First-principles data

| Compound | System | Method | Remark | Open-circuit longitudinal sound velocity along the c axis [km s⁻¹] |
|---|---|---|---|---|
| B-substituted wurtzite Al0.67Sc0.33N (8.33% cation-site substitution) | (0001) film, εxx = εyy = -1%, single SQS cell (Al28Sc16B4N48) | r²SCAN | not checked against measurements | 8.38 |
| Sr-Ti co-doped wurtzite GaN with 4.17% Sr and 4.17% Ti on the cation sites | zero external stress, random alloy modelled by one Ga44Sr2Ti2N48 SQS | r²SCAN | not checked against measurements | 7.72 |
| Sc-substituted wurtzite GaN (20.8% cation-site substitution) | zero external stress, random alloy modelled by one Ga38Sc10N48 SQS | r²SCAN | not checked against measurements | 7.50 |
| wz-AlN with Y on 8.33% of all cation sites, added plane by plane to adjacent (0001) layers | no external stress, supercell composition Al44Y4N48 | r²SCAN | - | 10.12 |
| wurtzite-structure ZnO with 2.08% cation-site occupancy by hafnium and 2.08% charge-compensating metal-site vacancies | zero external stress, random alloy modelled by one Zn46HfO48 SQS | GGA-PBEsol | not checked against measurements; the gap is narrow, which makes responses unsure | 5.97 |
| Sc-substituted wurtzite AlN (8.33% cation-site substitution) | (0001) film, εxx = εyy = +1%, single SQS cell (Al44Sc4N48) | DFT-LDA | not checked against measurements | 10.02 |
| In-substituted wurtzite Al0.67Sc0.33N (4.17% cation-site substitution) | zero external stress, random alloy modelled by one Al30Sc16In2N48 SQS | r2SCAN+rVV10 | - | 8.50 |
| In-substituted wurtzite AlN (16.7% cation-site substitution) | (0001) film, εxx = εyy = +2%, single SQS cell (Al40In8N48) | DFT-LDA | not checked against measurements | 9.06 |
| La-substituted wurtzite GaN (8.33% cation-site substitution) | (0001) film, εxx = εyy = +1%, single SQS cell (Ga44La4N48) | r²SCAN | not checked against measurements | 7.35 |
| Y-substituted wurtzite Al0.67Sc0.33N (8.33% cation-site substitution) | zero external stress, random alloy modelled by one Al28Sc16Y4N48 SQS | DFT-LDA | - | 8.08 |
| wurtzite GaN with Zn on 16.7% of the cation sites and Nb on 8.33% of the cation sites | stress-free, one quasi-random Ga36Zn8Nb4N48 cell | DFT-LDA | not checked against measurements | 7.54 |
| Ca-Ti co-doped wurtzite GaN with 16.7% Ca and 16.7% Ti on the cation sites | (0001) film, εxx = εyy = -2%, single SQS cell (Ga32Ca8Ti8N48) | r2SCAN+rVV10 | not checked against measurements | 7.39 |